Simulation summary

O6SnSr2Zr [Amm2] / MACE-MPA-0 (machine-learned potential) / Hill shear modulus 49.91 GPa / Young's modulus (Voigt–Reuss–Hill average) 133.2 GPa / Poisson's ratio from the Hill-averaged bulk and shear moduli 0.335 / longitudinal sound velocity vl (polycrystalline) 6.003 km s⁻¹ / isotropic aggregate VS 2.993 km s⁻¹ / Debye temperature from elastic constants 411.5 K
WVO4 [Cmmm], -0.5% uniaxial strain along [010] / PET-OMat-S (machine-learned potential) (remark: doubtful: it relaxed to a cell whose proportions differ from the given one's by over 8%) / volume per atom 11.4 Å3/atom